Simulation summary

Calculations on CaB2C in P42/mbc with r²SCAN yield a mean Bader effective charge Q$_B$ of Ca of 1.40 e, a mean Bader effective charge Q$_B$ of B of 0.55 e and a mean Bader effective charge Q$_B$ of C of -2.49 e.
Calculations on Co$_{17}$Hf$_2$ in No. 166 with r²SCAN yield a mean Bader effective charge Q$_B$ of Hf of 1.73 e and a mean Bader effective charge Q$_B$ of Co of -0.20 e.
With r²SCAN, we obtain for CaAg2PdF6 in C2/m a mean Bader effective charge Q$_B$ of Ag of 0.77 e, a mean Bader effective charge Q$_B$ of Ca of 1.68 e, a mean Bader effective charge Q$_B$ of Pd of 1.10 e and a mean Bader effective charge Q$_B$ of F of -0.72 e.
With r²SCAN+U, we obtain for Fe$_3$Ni$_2$O$_{24}$P$_6$V in No. 146 a mean Bader effective charge Q$_B$ of Ni of 1.47 e, a mean Bader effective charge Q$_B$ of Fe of 2.07 e, a mean Bader effective charge Q$_B$ of V of 2.45 e, a mean Bader effective charge Q$_B$ of P of 3.90 e and a mean Bader effective charge Q$_B$ of O of -1.46 e.
With r²SCAN, we obtain for LaNi$_2$Zn$_3$ in No. 191 a mean Bader effective charge Q$_B$ of La of 1.38 e, a mean Bader effective charge Q$_B$ of Ni of -0.49 e and a mean Bader effective charge Q$_B$ of Zn of -0.13 e.
With r²SCAN+rVV10, we obtain for AcBi$_2$Na$_3$S$_6$ in No. 12 a mean Bader effective charge Q$_B$ of Na of 0.86 e, a mean Bader effective charge Q$_B$ of Bi of 1.36 e, a mean Bader effective charge Q$_B$ of Ac of 2.05 e and a mean Bader effective charge Q$_B$ of S of -1.23 e.
Calculations on V8Al3 in C2/m with r²SCAN yield a mean Bader effective charge Q$_B$ of V of 0.04 e and a mean Bader effective charge Q$_B$ of Al of -0.10 e.
With r²SCAN, we obtain for Ba$_3$CCaN$_4$ in No. 62 a mean Bader effective charge Q$_B$ of Ba of 1.36 e, a mean Bader effective charge Q$_B$ of Ca of 1.43 e, a mean Bader effective charge Q$_B$ of C of 1.58 e and a mean Bader effective charge Q$_B$ of N of -1.77 e.
Calculations on YCuAg2 in Cmcm with r²SCAN yield a mean Bader effective charge Q$_B$ of Y of 1.72 e, a mean Bader effective charge Q$_B$ of Cu of -0.40 e and a mean Bader effective charge Q$_B$ of Ag of -0.66 e.
Calculations on apatite-type Ba$_5$FMn$_3$O$_{12}$ with r²SCAN+U yield a mean Bader effective charge Q$_B$ of Ba of 1.65 e, a mean Bader effective charge Q$_B$ of Mn of 1.95 e, a mean Bader effective charge Q$_B$ of O of -1.10 e and a mean Bader effective charge Q$_B$ of F of -0.86 e.
Calculations on MnO$_8$P$_2$Sn in No. 11 with r²SCAN+U yield a mean Bader effective charge Q$_B$ of Mn of 1.62 e, a mean Bader effective charge Q$_B$ of Sn of 2.69 e, a mean Bader effective charge Q$_B$ of P of 3.87 e and a mean Bader effective charge Q$_B$ of O of -1.51 e.
With r²SCAN, we obtain for orthorhombic bismuth copper aluminum sulfide Bi2CuAlS5 in Cmc21 a mean Bader effective charge Q$_B$ of Bi of 1.32 e, a mean Bader effective charge Q$_B$ of Cu of 0.52 e, a mean Bader effective charge Q$_B$ of Al of 2.33 e and a mean Bader effective charge Q$_B$ of S of -1.10 e.